Calculated properties

When GaFe₂B₂ in Cmmm is calculated with DFT-r2SCAN, the formation energy is -0.14 eV per atom.